At the PBEsol on r2SCAN+rVV10 geometries level, a vacuum-separated Hf0.5Zr0.5O2 (101) slab containing 6 cation planes and constructed from the tetragonal structure (space group P42/nmc) (indexed on a 3.6 × 3.6 × 5.2 Å cell, Hf and Zr in alternate planes, bare, doped with 2 Y for Hf and 1 O vacancy per 45 Å² cell, dopants in the second cation layer) (remark: the same calculation in r2SCAN+rVV10 missed its lab check; the doped film is only metastable with the dopants in the middle) shows a segregation energy ΔE_seg (zero for Y at the film centre, negative = more stable) of -0.478 eV per Y. At the r2SCAN on r2SCAN+rVV10 geometries level, a free-standing α-Al2O3(01-12) thin film (corundum, R-3c, 8 cation layers) (indexed on a 4.8 × 4.8 × 13.0 Å cell, 2×2 cell, bare, doped with 1 Y for Al per 97 Å² cell, dopants in the second cation layer) (remark: the same calculation in r2SCAN+rVV10 missed its lab check) shows a segregation energy ΔE_seg (zero for Y at the film centre, negative = more stable) of -0.720 eV per Y.